We ran WC on the SrAgCu$_{2}$Sb$_{2}$ (10$\bar{1}$0) surface (P$\bar{3}$m1, no. 164) (3.8 Å film) (remark: doubtful) and found that its work function is 4.02 eV. We ran optPBE-vdW on the NiCu$_{3}$Al$_{3}$ (11$\bar{2}$0) surface (R3m, no. 160) (6.7 Å film) and found that its work function is 4.61 eV. When the (10-10) surface of Sc4RuCu2Ga (R-3m) (3.9 Å film) is calculated with HSE06, the work function is 3.05 eV. We ran r²SCAN+SOC on the SrIr$_{2}$As$_{2}$ (100) surface (I4/mmm, no. 139) (4.0 Å film) and found that its work function is 4.59 eV. We ran HSEsol on a sheet of TaMoTe4 and found that its work function is 5.19 eV. When the (010) surface of NbCo2B2 (Cmc21) (4.7 Å film) is calculated with PBEsol, the work function is 4.65 eV. When the (110) surface of LaY2Cu (P4/mmm) (9.9 Å film) is calculated with PBEsol, the work function is 3.12 eV. When the Nb$_{5}$Cr$_{4}$Al (110) surface (P4/mmm, no. 123) (8.8 Å film) is calculated with r2SCAN, the work function is 4.63 eV. We ran PBEsol on the Rh$_{5}$CuAl$_{4}$ (110) surface (P4/mmm, no. 123) (6.3 Å film) and found that its work function is 4.89 eV. We ran EV93 on the (10-10) surface of IrZnGa (P-62m) (20.5 Å film) and found that its work function is 4.04 eV. When the (010) surface of Cu2SbTe3 (Cc) (22.0 Å film) is calculated with PBEsol, the work function is 4.79 eV. When the Ga$_{2}$Al$_{3}$ (10$\bar{1}$1) surface (R$\bar{3}$m, no. 166) (10.0 Å film) is calculated with r2SCAN, the work function is 4.29 eV.